crystal; symmetry; case; theory; net spin on the atom (in its Voronoi cell) [electrons]
monoclinic HfO2; P21/c; F on O's site next to Nb on Hf's site, charge +1, spin 1/2, on the O site with 3 Hf at a mean 2.08 Å, about C1 symmetry, nucleus: Nb with 6 O at 1.99 to 2.21 Å and 1 F at 2.22 Å, part of the defect and with the most spin; DD-PBE0 on HSE06 geometries; 0.783